Calculated properties

Formula	Case	Theory	Remark	Log10 of the rate constant in cm³ molecule⁻¹ s⁻¹ (100 °C, high-pressure limit)	Log10 of the rate constant in cm³ molecule⁻¹ s⁻¹ (200 °C, high-pressure limit)	Log10 of the rate constant in cm³ molecule⁻¹ s⁻¹ (300 °C, high-pressure limit)	Log10 of the rate constant in cm³ molecule⁻¹ s⁻¹ (400 °C, high-pressure limit)
the gas-phase reaction Si(CH3)3(NHSi(CH3)3) + Si(OH)(NH2)3 → Si(CH3)3(OSi(NH2)3) + Si(CH3)3(NH2)	second reactant: a molecular model of a silanol on nitride; surface modeled: silicon nitride	transition-state theory with Eckart tunneling on r²SCAN-D4//ωB97X-D3(BJ)	not checked against measurements	-29.1	-26.6	-25.0	-23.9